Calculated properties

crystal; symmetry; case; functional; remark; result
Fe3Si; P63/mmc; (0001) surface, 6.1 Å film; GGA-PBEsol; -; "density of states N(E) averaged over approximately E_F ± 0.2 eV 1.008 states/eV per atom; spin polarization ratio near the Fermi energy -5.97 %; maximum site-projected spin moment 1.931 μ_B; MAE (positive for easy axis) 0.138 meV atom⁻¹; areal magnetocrystalline anisotropy energy density of the film (easy axis positive) 1.274 mJ/m²; orbital magnetic moment of the most magnetic element 0.050 μ_B"
Y2NiGe6; Amm2; (010) surface, 7.9 Å film; r²SCAN; doubtful; density of states N(E) averaged over approximately E_F ± 0.2 eV 0.396 states/eV per atom
TiV5; Cmmm; -; optB88-vdW; -; density of states N(E) averaged over approximately E_F ± 0.2 eV 1.739 states/eV per atom
C11b Ti2Pd (101) surface; -; 14.7 Å thick; LDA; -; density of states N(E) averaged over approximately E_F ± 0.2 eV 0.956 states/eV per atom
Cu3Sn (111) surface; Pm-3m; 8.8 Å thick; r2SCAN+SOC; -; density of states N(E) averaged over approximately E_F ± 0.2 eV 0.410 states/eV per atom
Pt5Ge (110) surface; C2/m; 13.4 Å thick; r2SCAN+SOC; -; density of states N(E) averaged over approximately E_F ± 0.2 eV 0.766 states/eV per atom
FeIr2Rh (100) surface; I4/mmm; 7.6 Å thick; GGA-PBEsol; -; "density of states N(E) averaged over approximately E_F ± 0.2 eV 1.226 states/eV per atom; spin polarization ratio near the Fermi energy -1.65 %; maximum site-projected spin moment 2.952 μ_B"
IrB; Cmcm; (100) surface, 6.0 Å film; HSE; -; density of states N(E) averaged over approximately E_F ± 0.2 eV 0.247 states/eV per atom
V5W2Cr (100) surface; I4/mmm; 4.2 Å thick; HISS; doubtful; density of states N(E) averaged over approximately E_F ± 0.2 eV 1.116 states/eV per atom
In4PAs3 (10-10) surface; R-3m; 3.4 Å thick; SG4; doubtful; density of states N(E) averaged over approximately E_F ± 0.2 eV 0.425 states/eV per atom
SrIr2SnSb (100) surface; P4/nmm; 8.8 Å thick; HSE12s; -; density of states N(E) averaged over approximately E_F ± 0.2 eV 0.427 states/eV per atom
LaPdAuSn2 (010) surface; P21/m; 9.2 Å thick; HSE; -; density of states N(E) averaged over approximately E_F ± 0.2 eV 0.441 states/eV per atom